{"compound": "delta-TiN", "system": "neutral point defect H_i, supercell size: 32 atoms, chemical potential limit: Ti-rich", "method": "SevenNet-0 (machine-learned potential)", "defect formation enthalpy ΔHf [eV]": 1.67}